Calculated properties

Task: estimate the HSE12+SOC result for the (100) surface plane of barite (BaSO4) (8.8 Å thick) (remark: doubtful: it includes the strain energy of another functional's geometry).
Answer: surface energy 0.5 J/m^2

Q: What does vdW-DF3-opt2 give for the Hf4NiSn (101) surface (space group No. 124) (4.2 Å thick) (remark: doubtful: it includes the strain energy of another functional's geometry)?
A: The surface energy is 1.8 J/m^2.

Q: What does HISS+SOC give for the (100) surface of HfTi2SiO8 (space group Cmm2) (9.6 Å film) (remark: doubtful: it includes the strain energy of another functional's geometry)?
A: The surface energy is 1.0 J/m^2.

Q: What does GGA-PBEsol give for the Sr6Rh2Ag (10-10) surface (space group No. 162) (12.7 Å thick)?
A: The surface energy is 0.6 J/m^2.

Task: estimate the vdW-DF-C09 result for the RuIr2Si2 (0001) surface (space group No. 164) (10.2 Å thick) (remark: doubtful: it includes the strain energy of another functional's geometry).
Answer: surface energy 2.6 J/m^2

Task: estimate the GGA-PBEsol result for the Y3RuGa3Ge2 (10-10) surface (space group No. 189) (11.9 Å thick).
Answer: surface energy 1.3 J/m^2

Q: What does TM give for the V2S3 (10-11) surface (space group No. 167) (4.6 Å thick) (remark: doubtful: it includes the strain energy of another functional's geometry)?
A: The surface energy is 0.7 J/m^2.

Task: estimate the mBEEF result for the HfNb2N (100) surface (space group No. 129) (6.5 Å thick) (remark: doubtful: it includes the strain energy of another functional's geometry).
Answer: surface energy 2.4 J/m^2